Simulation summary

the aqueous cleavage of the Ge-O bond of Ge(GeH3)(OH)2-OGeH3 (a cluster model of germanium's native oxide) by HCl, 3 further explicit waters, etchant at 1 mol/L, its parts already together, associative path
functional: ωB97M-V/SMD//B3LYP-D4
remark: this method missed its lab check
ΔEel(separated reactants → reactant complex): -56.6 kJ mol⁻¹
Eel(TS1) − Eel(separated reactants) for Ge–Cl bond formation with H transfer: -36.4 kJ mol⁻¹
electronic energy of the adduct intermediate relative to the separated reactants: -52.0 kJ mol⁻¹
electronic energy of TS2 (Ge-O bond cleavage) relative to the separated reactants: -43.2 kJ mol⁻¹
ΔEel(separated reactants → product complex): -52.3 kJ mol⁻¹

SiH2I2 at the clean hexagonal La2O3(0001) surface, coverage 0.83 per nm², intact
functional: r2SCAN+rVV10
remark: at best metastable, as a reacted form is lower in r2SCAN+rVV10
energy cost of deforming the surface to its adsorbed geometry: 0.54 eV
ΔE_def of the adsorbate: 1.30 eV
interaction energy of the deformed adsorbate and surface: -3.28 eV
E_ads,nl (nonlocal dispersion part of the adsorption energy): -0.37 eV
ΔZPE_ads: 0.03 eV
harmonic wavenumber of the highest-frequency adsorbate mode: 2030 1/cm

cubic GaSb (space group F-43m), in tension along [110], other stresses relaxed
functional: r2SCAN meta-GGA
separation of the gallium–antimony neighbours most extended by the load at 0% applied tensile strain: 2.657 Å
separation of the gallium–antimony neighbours most extended by the load at 1% applied tensile strain: 2.666 Å
separation of the gallium–antimony neighbours most extended by the load at 2.5% applied tensile strain: 2.680 Å
separation of the gallium–antimony neighbours most extended by the load at 5% applied tensile strain: 2.706 Å
separation of the gallium–antimony neighbours most extended by the load at 7.5% applied tensile strain: 2.733 Å
separation of the gallium–antimony neighbours most extended by the load at 10% applied tensile strain: 2.761 Å

initially clean GaAs(110) with 6.7 adsorbed HCl molecules per nm², removal of one surface atom as GaCl3(g), 1.35 nm² cell
functional: r2SCAN+rVV10
remark: not checked against measurements; a rebuilt layer, which a real surface needn't reach; an upper bound
removal energy at the easiest site found, with any ligands taken from the surface: 2.93 eV

cubic RhAl (space group Pm-3m), Y diffusion via vacancies, on Al's site, paired with a vacancy of Al
functional: optB86b-vdW on r2SCAN geometries
remark: not checked against measurements; an upper bound; activation energies built on it missed their lab check
migration energy for three-dimensional diffusion: 1.81 eV
peak energy of the highest impurity–vacancy exchange step, measured from the most strongly bound impurity–vacancy pair: 1.43 eV

intermediate of the gas-phase silylation Ir(Me-amd)(CO)2 + Si2H6 → Ir(SiH3)(CO)2 + SiH3N(C(CH3)(NCH3))(CH3), singlet, whose only reacting bonds are the old Ir-N and the new Ir-Si; Me-amd: N,N'-dimethylacetamidinate
functional: PW6B95-D3(BJ)//ωB97X-D3(BJ)
remark: not checked against measurements
ΔH_298 with respect to the isolated reactants: -91.0 kJ mol⁻¹

tetragonal CuAl2 (space group I4/mcm), freestanding 1.12-nm-thick (101)-oriented thin film, 18 atomic layers, both faces Al-terminated and cut 0.34 Å above the next Cu layer, with 4.3 Cl atoms/nm² adsorbed in an ordered layer on the top face, 300 K, current along [1-1-1]
functional: r2SCAN meta-GGA
remark: not checked against measurements
ballistic-limit G/W (chemical potential shift Δμ = -0.2 eV): 7.93 G₀/nm
ballistic-limit G/W (chemical potential shift Δμ = -0.1 eV): 6.99 G₀/nm
ballistic-limit G/W (chemical potential shift Δμ = +0.1 eV): 6.36 G₀/nm
ballistic-limit G/W (chemical potential shift Δμ = +0.2 eV): 6.22 G₀/nm

amorphous In-Zn oxide (In:Zn = 1:2), Zn atom (bonded to 4 O; 3.79 Å from the defect) at an O vacancy (charge +2; the missing O was bonded to 1 In and 3 Zn; nearest metals Zn at 2.0 Å, Zn at 2.1 Å, Zn at 2.5 Å, In at 2.8 Å and In at 2.9 Å)
functional: LAK on r2SCAN geometries
remark: such values missed their lab check; a learned potential made the glass; includes a lasting rearrangement of the glass
⁶⁷Zn quadrupole coupling constant (C_Q): -18.4 MHz

oxygen vacancy in 1:1:1 amorphous In-Ga-Sn oxide (In:Ga:Sn cation ratio), mean over sites
functional: r2SCAN meta-GGA
remark: a learned potential made the glass; not checked against measurements; the RPA puts such levels lower in energy; some of its traps are shallow in r2SCAN, and may ionise in a larger cell
Ec − ε(0/+2): -0.55 eV
CTL (+2/0) depth from the CBM, including any downhill hop at each charge: -0.55 eV
E_CBM − E(+2/0) with both charge states at the same site: -0.40 eV

H* on Si-terminated tetragonal MoSi2(112) pre-covered with 4.8 H nm⁻², 1.65 nm² cell
functional: r2SCAN+rVV10//rev-vdW-DF2
remark: the same calculation in rev-vdW-DF2 missed its lab check on clean surfaces; the clean surface's cell may differ in width
change in adsorbate binding energy from the clean surface (positive = weakened, negative = strengthened): 0.27 eV

reaction 5/2 Zr(N(CH3)2)4(g) + 2 AlCl3(g) → ZrAl2(s) + 3/2 ZrCl4(g) + 10 CH3NCH2(g) + 5 H2(g)
functional: r2SCAN+rVV10//rev-vdW-DF2
remark: this method missed its lab check, putting depositions too far uphill
ΔE_rxn (electronic): 13.66 eV
Gibbs free energy of reaction at 200 °C and 1 bar partial pressure of each gas: 4.11 eV
Gibbs free energy of reaction at 300 °C and 1 bar partial pressure of each gas: 2.46 eV
Gibbs free energy of reaction at 400 °C and 1 bar partial pressure of each gas: 0.80 eV

tetragonal IrO2 (space group P42/mnm), migration of the P interstitial, in the fastest direction, along [001], under 1 bar each of PH3 and H2, as if the solution stayed dilute and no compound formed
functional: RPBE + harmonic transition-state theory on rescaled r2SCAN geometries and vibrations
remark: not checked against measurements; one saddle of the network is mostly a move of host atoms, with an assumed prefactor; reaching this path from the most stable site may cost more
log₁₀ of the permeability Φ (atoms m⁻¹ s⁻¹) at 100 °C: -33.1
log₁₀ of the permeability Φ (atoms m⁻¹ s⁻¹) at 400 °C: -8.2
log₁₀ of the permeability Φ (atoms m⁻¹ s⁻¹) at 800 °C: 3.4

gaseous BMe2(dmae), name: (2-dimethylaminoethoxy)dimethylborane
functional: PBE0-D3(BJ)//ωB97X-D3(BJ)
remark: not checked against measurements
ionization energy without geometry relaxation: 8.30 eV
adiabatic ionization energy (AIE) with the cation as a loose complex of fragments: 7.58 eV

diamond-cubic Ge, Bi–vacancy complex (BiGe–VGe), at the measured lattice, charge -2, spin 1/2, about Cs symmetry, nucleus: Ge with 3 Ge at 2.44 to 2.45 Å and 1 Bi at 2.73 Å, 4.62 Å from the atom with the most spin, mean of 2 alike
functional: PBEsol on HSE06 geometries
remark: probably depends on the cell's size; sensitive to the k-mesh; the isotropic part lacks core polarization
isotropic component of the germanium-73 hyperfine tensor: -1.74 MHz
uniaxial part (A∥ − A_iso)/2 of the Ge-73 hyperfine tensor: -1.06 MHz

Al (space group Fm-3m), randomly placed W atoms on Al sites, 5.8 per 100 lattice sites, atoms at rest, averaged over directions
functional: LDA + Kubo-Greenwood on PBEsol geometries
ρ0: 42.3 μΩ·cm
ρ_res/c (c = defect concentration): 7.3 μΩ cm per % of sites

the reaction MoH2Cp2* → MoHCp2* + H* on Mo(321) precovered with 1.8 (Cp) per nm², 1.67 nm² cell
functional: rev-vdW-DF2
remark: this method missed its lab check on clean surfaces' barriers; any barrier to entering the layer is left out
TS energy vs. gas-phase reactant: -3.35 eV

w-AlN, Li–S complex (LiAl–SN), charge +1, spin 1, about Cs symmetry
functional: r2SCAN on HSE06 geometries
spin population summed over all Al atoms: 0.02 electrons
spin population summed over all Li atoms: 0.06 electrons
spin population summed over all N atoms: 1.79 electrons
spin population summed over all S atoms: 0.13 electrons

one Br atom on free-standing graphene with a divacancy rebuilt as three pentagons and three heptagons
functional: HSE06-D3(BJ) on r2SCAN+rVV10 geometries
remark: r2SCAN+rVV10 missed the one such barrier measured; bonds of the sheet break open; partly strain, at r2SCAN+rVV10's lattice constant
E(TS) − E(sheet) − E(free atom) for passage through the sheet: 7.43 eV
transition-state energy for passing through the sheet, relative to ½ Br2: 8.58 eV
energy relative to an adatom on the pristine sheet, at the transition state for passing through: 8.01 eV

the aqueous cleavage of the Si-Cl bond of Si(SiH3)3-Cl (a cluster model of silicon after a halogen's etch) by water, 1 further explicit water, in pure water, direct path with no adduct
functional: ωB97M-V/SMD//B3LYP-D4
remark: this method missed its lab check
complexation free energy at 25 °C (reactant complex minus separated reactants): 19.4 kJ mol⁻¹
ΔG(separated reactants → product complex) at 25 °C: 37.5 kJ mol⁻¹

third intermediate in the aqueous cleavage of the Si-O bond of Si(OSiH3)F2-OSiH3 (a cluster model of SiO2) by acid hydrolysis with H3O⁺, 1 further explicit water, etchant at 1 mol/L, associative path; at this point: adduct
functional: B3LYP-D4/C-PCM
Si–O distance to the leaving group: 1.611 Å

orthorhombic Mo2C (space group Pbcn), Os diffusion via vacancies, on Mo's site, paired with a vacancy of Mo, axes a < c < b
functional: PBEsol on r2SCAN geometries
remark: not checked against measurements
solute–vacancy binding enthalpy at 0 K (positive when the pair is bound): 0.34 eV

OH-terminated α-cristobalite SiO2(101) with 4.9 single Si-OH groups per nm², band of the symmetric C-H stretch of CH3 bonded to C (2 modes per cell) at the reacting site after the step O-HfCl3* + iPrOH → O-HfCl2(OiPr)* + HCl (earlier: HfCl4 binds at O-H and loses Cl as HCl), 1.6 nm² cell
functional: rev-vdW-DF2
remark: such values missed their lab check in r2SCAN+rVV10; the product may have lower forms
mean harmonic wavenumber weighted by IR intensity: 2942 1/cm

rhombohedral Bi2Se3 (space group R-3m), interstitial Mg
functional: HSE06 hybrid DFT
remark: a further charge may be stable; a lower state may be missing; this method missed its lab check
q_max (stable charge states): 2 e
minimum stable charge state: 0.00 e

trigonal Ni2Al3 (space group P-3m1), Sb impurity, rich limits set by the pure elements or spontaneous vacancies, ignoring other compounds
functional: PBEsol on r2SCAN geometries
remark: the same calculation in r2SCAN missed its lab check; may not be converged with the cell's size; this route is in doubt
equilibrium activation energy Q for diffusion via Ni vacancies in the Ni-rich limit, measured from its lowest-energy site: 7.00 eV
activation energy for Ni-vacancy-mediated diffusion at equilibrium under Al-rich conditions, referenced to the most stable site: 2.86 eV